An ordered monolayer of the amine C8H19N (R-NH2 → RNH2*, R = octyl) on β-Ga2O3, clean (010) surface (4.37 molecules/nm², 3 per cell) was studied in r2SCAN+rVV10 on rev-vdW-DF2 geometries (remark: not checked against measurements; the uncoated surface has a lower, rebuilt form; includes a rearrangement of the surface), where its reaction energy per molecule (from the uncoated surface and the gas, negative if favourable) equals -2.30 eV.
The complex formed by a Sb substitutional and a C interstitial in elemental silicon (total magnetic moment 1 μB for q = 0 and 0 μB for q = -1) was studied in r²SCAN (remark: one charge would lose its carrier to a band; such values missed their lab check), where its emission width at 0 K (hole capture at charge -1) equals 0.10 eV.
A surface F atom (bonded to 2 Hf, and to Zr of the adsorbate; 0.1 Å above the adsorbate-free surface's top heavy atom) beside intact adsorbed ZrCl4 on fluorinated m-HfO2(001) with 7.6 bridging F/nm² (areal coverage of 0.95 per square nanometer) was studied in r2SCAN+rVV10 (remark: one of several forms of this termination; the surface is metastable, as it has a lower form), where its shortest bond length F-Hf equals 2.17 Å, its longest bond length F-Hf equals 2.20 Å and its bond length F-Zr (to the adsorbate) equals 2.51 Å.
The complex formed by substitutional Mg on the B site and substitutional Mg on the B site in c-boron nitride (charge -1, spin 1/2, about C2v symmetry, nucleus: B with 4 N at 1.53 to 1.58 Å, 4.05 Å from the atom with the most spin, mean of 2 alike) was studied in r2SCAN on HSE06 geometries (remark: in a test radical the isotropic part was over 25% off the all-electron value), where its isotropic ¹¹B hyperfine coupling a equals -3.65 MHz and its axial ¹¹B hyperfine coupling b (A∥ = a + 2b) equals 1.08 MHz.
Within ωB97M-V/SMD//B3LYP-D4, H2O2 oxidation of the Si-Si bond in SiH3-SiH3, a cluster model of silicon, in water (1 M etchant, +2 explicit H2O, multi-step oxidation) (remark: this method missed its lab check; the change with temperature is unreliable) is found to have a Gibbs energy barrier at 80 °C (largest rise from the reactants or any minimum reached first) of 126.2 kJ/mol and a log10 of the Eyring rate per bond in s⁻¹ (80 °C, 1 mol/L of etchant) of -5.8.
A Zn atom (bonded to 4 O; 3.63 Å from the defect) at an O vacancy holding one H (charge -1; as H on metal; the missing O was bonded to 1 In and 2 Ga; nearest metals Ga at 1.7 Å, Ga at 1.8 Å, In at 2.4 Å, Zn at 2.8 Å and Zn at 3.2 Å) in InGaZnO4 with an amorphous structure was studied in LAK on r2SCAN geometries (remark: such values missed their lab check; a learned potential made the glass; metals trap two of the electrons, and in HSE06 such forms are almost never as stable as charge +1), where its quadrupole coupling C_Q of ⁶⁷Zn equals 24.5 MHz.
An N atom (in C4H12NSi; bonded to 2 C and Si, and to Zn of the surface) of the adsorbed product of the step SiH2(NEt2)2 → SiH2(NEt2)* + NEt2* on pristine wurtzite ZnO(10-10) (areal coverage of 0.75 per square nanometer) was studied in PBEsol ΔSCF on r2SCAN+rVV10 geometries (remark: not checked against measurements; the product may have lower forms), where its core-level N 1s binding-energy shift (relative to N bonded to 2 C and Si in gaseous SiH2(NEt2)2) equals 1.02 eV.
Within HSE, the complex formed by substitutional O on the C site and substitutional S on the C site in 4H-carborundum (4H polytype, charge +1, spin 1/2, on the hexagonal site of C and the hexagonal site of C, about C1 symmetry, nucleus: S with 4 Si at 2.15 to 2.48 Å, part of the defect, 3.61 Å from the atom with the most spin) (remark: probably depends on the cell's size; sensitive to the k-mesh) is found to have a quadrupole coupling eQVzz/h of ³³S of 8.72 MHz, a field-gradient asymmetry η of 0.17, a net spin on the atom (in its Voronoi cell) of 0.028 electrons, a net s spin on the atom (in its PAW sphere) of 0.001 electrons, a net p spin on the atom (in its PAW sphere) of 0.005 electrons and a net d spin on the atom (in its PAW sphere) of 0.006 electrons.
Within ωB97M-V/SMD//B3LYP-D4 with no outer waters, [Mo(C2H4NO2)(OH)3(H2O)]⁰(aq) (distorted octahedral, triplet, ligand bound by 1 amine N and 1 carboxyl O; ligand, in any protonation state: glycinate) is found to have a HOMO energy of -8.105 eV, a LUMO energy (may be a diffuse state) of 0.268 eV, a continuum solvation energy of -197.8 kJ/mol and a dipole moment of 14.23 D.
Within HSE06 ΔSCF on r2SCAN+rVV10 geometries, a surface Ti atom (bonded to 5 O, and to F of the adsorbate; 0.8 Å below the adsorbate-free surface's top heavy atom) beside intact adsorbed BF3 on clean anatase TiO2(101) (areal coverage of 0.86 per square nanometer) (remark: its lab check passed, but had no case like this; less sure for a transition metal in a compound) is found to have a core-level Ti 2p3/2 binding-energy shift (relative to the substrate's own line) of 0.27 eV.
A Ga atom (bonded to 5 O at 1.84 to 2.02 Å) in non-crystalline In–Ga–Zn oxide with [In]:[Ga]:[Zn] = 3:1:1 (undefected host, quenched structure no. 8) was studied in r2SCAN with semicore states (remark: such values missed their lab check; a learned potential made the glass), where its quadrupole coupling C_Q of ⁷¹Ga equals 14.0 MHz.
Within ωB97M-V//ωB97X-D3(BJ), the gas-phase reaction Nb(CH3O)5 + N2H4 → Nb(NH2NH)(CH3O)4 + CH3OH is found to have a Eckart tunneling factor at the highest transition state (100 °C) of 1, a Eckart tunneling factor at the highest transition state (200 °C) of 1, a Eckart tunneling factor at the highest transition state (300 °C) of 1 and a Eckart tunneling factor at the highest transition state (400 °C) of 1.